Compound & Symmetry & System & Method & Remark & Result \\
\hline
Dy2ZrS5 & Pnma & (001) surface, ending in S over 3 S & r²SCAN & 4f levels left out & mean in-plane tensile surface stress 2.3 N/m \\
Ba$_2$Yb(BO$_3$)$_2$Cl(10$\bar{1}$) surface & P2$_1$/m & terminated by Ba (out of BaO), with O, O (out of BaO) and B beneath & r²SCAN & - & specific surface energy 0.70 J m-2 \\